First-principles data

compound	space group	case	theory	remark	distance from oxygen to the closest atom in its first coordination shell [Å]	longest center-to-vertex distance in the O coordination polyhedron [Å]
MgMnMo2O8	#3	-	HSE06 hybrid DFT	-	1.763	2.183
scheelite-type SmAsO4	-	+1.6% (001) biaxial strain	GGA-PBEsol	doubtful	1.714	1.714